HSE run on O-site Cl dopant in a-InGaZnO₄ (270 K/ps quench), on a fourfold-coordinated O site with Zn (1.87, 1.98 Å) and In (2.08, 2.22 Å) neighbors in the defect-free host (remark: a learned potential made the glass; not checked against measurements; one site in one model; includes a lasting rearrangement of the glass) finished: transition level below conduction band (+1/-1) = -0.29 eV